Crystal, Symmetry, Case, Theory, Remark, Result
rhombohedral AuOCl, R-3, -, r2SCAN, -, electron Frohlich coupling 0.484; electron polaron binding 20 meV; electron polaron mass 1.2 m_e; mean longitudinal polar phonon 42 meV
tetragonal WAg2S4, P-42m, 300 K, r²SCAN+rVV10, -, lattice thermal conductivity (a) 2.5 W/(m K); lattice thermal conductivity (b) 2.5 W/(m K); lattice thermal conductivity (c) 0.81 W/(m K)
rhombohedral CoFe7, R-3m, -, PBEsol, -, resistivity at 300 K (a) 9.6 μΩ cm; resistivity at 300 K (c) 10 μΩ cm
monoclinic Ag5YBa2S6, C2/m, free holes, r²SCAN+SOC, -, highest power factor over relaxation time (300 K) 3.8 ×10¹⁰ W/(m K² s); highest power factor over relaxation time (600 K) 8.4 ×10¹⁰ W/(m K² s); highest power factor over relaxation time (900 K) 14 ×10¹⁰ W/(m K² s)
rhombohedral Cr3GaMn2Se8, R-3m, 600 K, r2SCAN, -, median free path (heat carriers) 51 nm; median speed (heat carriers) 2.4 km/s; median lifetime (heat carriers) 17 ps
NaFePO4, Pnma, -, r²SCAN+U, without LO-TO splitting, highest zone-center phonon 1120 cm⁻¹
KGa(SeO3)2, Pnma, at 600 K, r2SCAN, -, lattice thermal conductivity within one 100 nm grain (a) 0.97 W/(m K); lattice thermal conductivity within one 100 nm grain (b) 1.9 W/(m K); lattice thermal conductivity within one 100 nm grain (c) 0.73 W/(m K)
chalcopyrite SnMgSb2, -, 600 K, r²SCAN+rVV10, -, lattice thermal conductivity 3.3 W/(m K); isotopically pure lattice thermal conductivity 3.4 W/(m K); lattice thermal conductivity in 100 nm grains 1.6 W/(m K); lattice thermal diffusivity 2.8 mm²/s; isochoric heat capacity 1.19 MJ/(m³ K); heat capacity weighted anharmonic linewidth percent of frequency 2.6
Ba2ZnF6, I4/mmm, -, r2SCAN, -, static dielectric constant 15.5
Ba3Rh2MoO9, P63/mmc, at 300 K, r2SCAN, -, cubic forces at classical thermal displacements percent of harmonic 14; four phonon percent of heat carrying phonons scattering 9; tunnelling percent of conductivity 10
monoclinic C4H8Cl2CoO2, C2/c, -, r²SCAN+rVV10, -, "rms displacement at 298 K (C, a) 0.131 Å; rms displacement at 298 K (C, b) 0.127 Å; rms displacement at 298 K (C, c) 0.150 Å; rms displacement at 298 K (O, a) 0.131 Å; rms displacement at 298 K (O, b) 0.123 Å; rms displacement at 298 K (O, c) 0.154 Å"
hexagonal Be3ZnRbF9, P-6c2, -, HSE06, -, electronic permittivity 1.85; refractive index 1.36; birefringence 0.007; reflectance below the gap 0.023; electronic polarisability 9.81 Å³ per formula unit
orthorhombic MgB4, Pnma, Mg 2p3/2 core electrons, HSE06, -, binding energy from the valence band top 51.04 eV
ZrFe6Ge6, P6/mmm, -, PBEsol, -, phonon-limited resistivity at 300 K 130.0 μΩ cm
tetragonal Hg2CuBS4, I-4, free holes, r²SCAN+SOC, "The undoped crystal's own electrons and holes change the coefficient by 10 μV/K or more up to 10¹⁹ per cm³ at 600 K and up to 10²⁰ at 900 K, and the second set's often at heavier doping and lower temperature too. Those values, of which some even have their sign reversed, hang on the gap, and on giving electrons and holes the same relaxation time. r2SCAN usually makes a gap too narrow. HSE06 gives these bands a gap of 1.27 eV", Seebeck coefficient at 300 K (doping 1e+18 per cm³) 561 μV/K; Seebeck coefficient at 300 K (doping 1e+19 per cm³) 367 μV/K; Seebeck coefficient at 300 K (doping 1e+20 per cm³) 197 μV/K; Seebeck coefficient at 300 K (doping 1e+21 per cm³) 107 μV/K
rhombohedral TiAg3Y3S8, R-3m, -, r2SCAN, has imaginary modes, electronic permittivity 7.53; ionic permittivity 26.7; refractive index 2.74; birefringence 0.164; reflectance below the gap 0.217; electronic polarisability 54.4 Å³ per formula unit